Task: estimate the r²SCAN on r²SCAN+rVV10 geometries result for a Mo atom (in Cl2MoO2; bonded to 2 O and 2 Cl, and to Si of the surface) of reacted MoO2Cl2 (inserted into a surface Si-Si bond) on Si(100)(2×1) with 0.5 ML OH and 0.5 ML H paired on each dimer, with OH confined to one side of the row (at a coverage of 0.85/nm²) (remark: other products may be lower).
Answer: Bader charge of Mo (ground state) 2.05 e

Task: estimate the RPBE on r²SCAN geometries result for Si migration by the vacancy mechanism in TiC in Fm-3m (on C's site, paired with a vacancy of C) (remark: not checked against measurements).
Answer: solute-vacancy binding energy (positive if they attract) 0.09 eV

Task: estimate the DFT (r2SCAN) result for Mn in an interstitial position (Mn_i) in ordered Hf0.5Zr0.5O2 in Pc, monoclinic (chemically ordered alloy, most stable configuration on the diffusion path) (remark: a rival form or path lies close; not checked against measurements).
Answer: relaxation volume (charge +3, Fermi level at the valence band top) 15.9 Å³ and relaxation volume (charge +3, Fermi level at the conduction band bottom) 22.2 Å³

Task: estimate the CCSD(T)//ωB97X-D3(BJ) result for gaseous HfF4(NH3) (name: amminetetrafluorohafnium) (remark: not checked against measurements; the ion is at best metastable).
Answer: anion vertical detachment energy (the anion is in loosely held pieces) 2.32 eV

Q: What does HSE06 on r²SCAN geometries give for Si (Fd-3m) with Te on 1.56% of the Si sites (7.7×10²⁰ cm⁻³) (periodic array of neutral dopants, at the undoped r2SCAN lattice, no spin-orbit coupling) (remark: this method missed its lab check)?
A: The theoretical change in the band gap (undoped host with as many electrons in jellium) is -0.048 eV, the optical effective mass (undoped host with as many electrons in jellium) is 0.355 m_e and the unscreened plasma energy (undoped host with as many electrons in jellium) is 2.45 eV.

Q: What does r²SCAN molecular dynamics give for the recoil ejection of O from the surface of initially clean W(110) surface with O at a coverage of 1.2 × 10¹⁴ cm⁻² (0.85 nm² slab at 0 K, outermost O launched along the outward normal, 3 bonds to substrate W) (remark: not checked against measurements)?
A: The outward kinetic energy left to the O once it has escaped (estimated after a recoil of 7.635 eV) is 0.19 eV and the outward kinetic energy left to the O once it has escaped (estimated after a recoil of 10.57 eV) is 3.17 eV.

Task: estimate the r²SCAN+rVV10 result for Cd adatom on a free-standing 1H-WS2 monolayer with a V_S2 column vacancy (top and bottom S of the same column missing) (remark: this method missed its lab check).
Answer: binding energy (at its deepest site, against the free atom, positive if bound) 0.31 eV, energy relative to the free atom (at the transition state for passing through) 4.67 eV, energy relative to bulk Cd (at its deepest site) 1.02 eV, energy relative to bulk Cd (at the transition state for passing through) 5.99 eV, energy relative to an adatom on the pristine sheet (at its deepest site) -0.10 eV and energy relative to an adatom on the pristine sheet (at the transition state for passing through) 4.88 eV

Q: What does DFT (r2SCAN) give for wurtzite GaN with La on 25% of the cation sites (stress-free, one quasi-random Ga36La12N48 cell) (remark: not checked against measurements)?
A: The lattice constant a is 3.385 Å and the lattice constant c is 5.424 Å.